First-principles data

- I3MnPZn2 (Pmm2), transition: Curie: r²SCAN fit to orders, Monte Carlo TC (energy-mapping method) 401 K
- zinc-blende gallium antimonide (F-43m): HSEsol net magnetization 0.0 μ_B/atom